- IrF adsorbed on Ir(211) with an B precoverage of 16.4 nm⁻², A = 1.09 nm²: rev-vdW-DF2 shortest Ir–B bond length between adsorbate and surface 2.02 Å, nearest-neighbor distance from adsorbate Ir to surface Ir 2.76 Å, Ir–F bond length in the adsorbate 1.90 Å